Calculations on As₃In₆NP₂ [P3m1] (biaxially strained by +2% in the (0001) plane) with r2SCAN yield a perpendicular strain ε_⊥ along the (0001) normal of -1.145 %.